DFT results

* α-Al2O3 (0001) (hydroxylated, bridging OH: 15.3 nm⁻²), I atom (in HfI3; bonded to Hf; accepting an H bond from O; one of 3 alike) of the adsorbed product of the step O-H* + HfI4 → O-HfI3* + HI, surface coverage 0.73 nm⁻²: r2SCAN+rVV10 (remark: the product may have lower forms) bond distance R(I–Hf) 2.80 Å, H···A distance as acceptor A in O–H···A 2.69 Å, vertical distance above the highest heavy atom of the adsorbate-free surface 3.1 Å